We ran DFT-r2SCAN on the Mössbauer hyperfine parameters of 57Fe in Fe₅O₃F₇ (C2, no. 5) and found that its ⟨δ⟩ relative to α-Fe is 0.77 mm/s.

When the Mössbauer hyperfine parameters of 57Fe in FeP₃ (P1̄, no. 2) is calculated with DFT-r2SCAN, the ⟨δ⟩ relative to α-Fe is 0.11 mm/s.

When the 57Fe Mössbauer spectrum of Ti5Fe6Al (Immm) is calculated with DFT-r2SCAN, the ⟨δ⟩ relative to α-Fe is -0.19 mm/s.

We ran DFT-r2SCAN on the Mössbauer hyperfine parameters of 57Fe in Ti₆Fe₅ (Immm, no. 71) and found that its ⟨δ⟩ relative to α-Fe is -0.37 mm/s.

When the 57Fe Mössbauer spectrum of Ti2NbFe5B2 (P4/mbm) is calculated with DFT-r2SCAN, the ⟨δ⟩ relative to α-Fe is -0.15 mm/s.